Simulation summary

Formula & System & Method & Remark & E$_{mix}$ (reference: MoTe$_2$ and WTe$_2$ sheets of the same type) [meV atom⁻¹] \\
\hline
Mo2WTe6 & sheet & RPBE & doubtful: it includes the strain energy of another functional's geometry & -1.341 \\
Mo$_3$WTe$_8$ & 2D form & PET-OMat-S (machine-learned potential) & doubtful: the cell and its end members may not have kept one structure & -0.903 \\
MoW3Te8 & sheet & revPBE & doubtful: it includes the strain energy of another functional's geometry & -0.344 \\
MoWTe$_4$ & 2D form & Stillinger-Weber (force field) & doubtful: the cell and its end members may not have kept one structure & 0.001 \\